Calculated properties

Formula & Space group & System & Theory & Result \\
\hline
Cl$_6$CsHfRb & F$\bar{4}$3m, no. 216 & - & PBE & bulk modulus B 9 GPa \\
SSeZr & P3m1, no. 156 & - & rev-vdW-DF2 & bulk modulus B 35 GPa \\
ordered AlAs$_{0.5}$Sb$_{0.5}$ & R3m, no. 160 & under biaxial strain of -0.75% in the (0001) plane & PBE+D3 & theoretical VBM–CBM gap 0.5 eV \\
ordered In$_{0.5}$Al$_{0.5}$P$_{0.5}$As$_{0.5}$ & Pmm2, no. 25 & - & PBEsol & cell volume per atom 24 A^3/atom \\